Task: estimate the HSE06 result for Co on the Ti site (CoTi) in tetragonal strontium titanate (charge -1, spin 2, about C1 symmetry, nucleus: Ti with 6 O at 1.88 to 2.05 Å, 3.89 Å from the atom with the most spin) (remark: hardly checked against measurements for such a metal; the ground state is unsure; some of the distortion may be the host's own).
Answer: principal titanium-47 hyperfine parameter closest to zero -0.56 MHz, ⁴⁷Ti hyperfine matrix eigenvalue with the second-largest absolute value -0.57 MHz, largest-magnitude principal value of the ⁴⁷Ti hyperfine tensor -1.62 MHz and core correction A1c to the isotropic ⁴⁷Ti HFCC 0.11 MHz